At the SevenNet-l3i5 (machine-learned potential) level, TiIrGe in P-6m2 shows a formation energy of -0.64 eV per atom.

At the HSE06 hybrid DFT level, Lu2CuAl3 in #8 shows a formation energy of -0.48 eV per atom.

At the DFT (PBEsol) level, RbMgInBr6 in #149 shows a formation energy of -1.42 eV per atom.

At the DFT (PBEsol) level, CoGa2 in #123 shows a formation energy of -0.32 eV per atom.

At the DFT (PBEsol) level, Pb4ZnSSe4 in #160 shows a formation energy of -0.36 eV per atom.

According to PET-MAD-S 1.6 (machine-learned potential), chalcopyrite-type ZnSiP2 has a formation energy of -0.41 eV per atom. When ZnSiP2 (I-42d) is measured, the formation enthalpy is -123.9 kJ/mol.

At the DFT (PBEsol) level, Ta2AlC MAX phase in P63/mmc shows a formation energy of -0.58 eV per atom.

At the HSE06 hybrid DFT level, PdAu3Zn4 in #123 shows a formation energy of -0.37 eV per atom.

At the r2SCAN meta-GGA level, MgZnSe2 in Cm shows a formation energy of -1.14 eV per atom.

According to PET-MAD-S 1.6 (machine-learned potential), CdBeSSe in #115 has a formation energy of -0.87 eV per atom.

According to r2SCAN meta-GGA, ordered MgS0.5Se0.25Te0.25 in #99 has a formation energy of -1.39 eV per atom.

At the HSE06 hybrid DFT level, Ti2WPd3Ge3 in #38 shows a formation energy of -0.51 eV per atom.

According to DFT (PBEsol), Ti2NbSb in #40 has a formation energy of -0.41 eV per atom.

According to r2SCAN+D3(BJ)-ATM+SOC, In6P2As3Sb in P-4m2 has a formation energy of -0.32 eV per atom.

At the MACE-MPA-0 (machine-learned potential) level, Nb2MoAu2 in I4/mmm shows a formation energy of -0.10 eV per atom.

According to HSE06 hybrid DFT, TiVZn4 in #123 has a formation energy of -0.09 eV per atom.

According to PET-MAD-S 1.6 (machine-learned potential), Nb2V2CN3 in #156 has a formation energy of -0.97 eV per atom.

According to PET-OMat-S (machine-learned potential), In2PSb in Pmc21 has a formation energy of -0.14 eV per atom.

According to OFR2, LaTiPt2Zn in #119 has a formation energy of -0.89 eV per atom.

According to r2SCAN meta-GGA, Ga4BP5 in I-4m2 has a formation energy of -0.37 eV per atom.

According to r2SCAN+rVV10, CaThBr6 in C2/m (remark: doubtful: it includes the strain energy of another functional's geometry) has a formation energy of -2.28 eV per atom.

According to DFT (PBEsol), VMoWS4 in #8 (remark: not the ground state) has a formation energy of -0.82 eV per atom.

At the AM05 level, ordered Ta1.5Nb1.5C2 in #38 shows a formation energy of -0.24 eV per atom.

At the r2SCAN+D3(BJ) level, WTiSe3Te in #156 shows a formation energy of -0.72 eV per atom.